Calculated properties

With r²SCAN+rVV10, we obtain for a vacancy of O at the 180° domain wall on (010) in polar orthorhombic (Pca21) Hf0.5Zr0.5O2 (with the tetragonal pattern kept and the polar layers in register, cations ordered in planes that alternate along c, charge +2, defect at (0.25, 0.75, 0.25) of the non-polar parent's cell, 3-fold O site, one defect per 53 Å² of wall) (remark: not checked against measurements; the wall slides freely from some places; the wall is held partway through a step, so it depends on the defects' spacing; uncorrected for its images' field, which can attract the wall) a defect–domain-wall binding energy (positive = attractive) of 0.584 eV. Calculations on a 4-atom Ru cluster on bare β-Si3N4(0001) (lowest flat-lying form) with r²SCAN+rVV10 (remark: the surface is metastable, as it has a lower form) yield a minimum Ru–Ru distance within the cluster of 2.24 Å, a closest contact with a surface N atom of 1.95 Å, a total Bader charge of the cluster of -0.04 e, a net Hirshfeld spin moment of the cluster of 0.0 Bohr magnetons and a binding energy of the cluster to the surface, relative to the free cluster in the same frozen geometry (positive if bound) of 13.80 eV. With BEEF-vdW on rescaled rev-vdW-DF2 geometries, we obtain for the Mg_Si defect 2.6 Å beneath the Si-terminated MnP-type RhSi(011) surface (b < a < c setting) (remark: the same calculation in rev-vdW-DF2 missed its lab check on pure metals) a ΔE_sub (Mg from Mg(s), Si to Si(s)) of 1.13 eV and a segregation energy E_seg with respect to the same type of site at a depth of 4.2 Å (negative if this site is favoured) of -0.30 eV. Calculations on a neutral Cl atom interacting with a neutral Xe atom in vacuum (pair energy minus the sum of the isolated-atom energies, lowest state found) with scalar-relativistic Hartree-Fock (remark: not checked against measurements) yield a two-body interaction energy at 1.2 Å separation of 87.96 eV, a two-body interaction energy at 1.3 Å separation of 60.56 eV, a two-body interaction energy at 1.4 Å separation of 41.77 eV, a two-body interaction energy at 1.5 Å separation of 29.12 eV, a two-body interaction energy at 1.6 Å separation of 20.64 eV and a two-body interaction energy at 1.8 Å separation of 10.66 eV.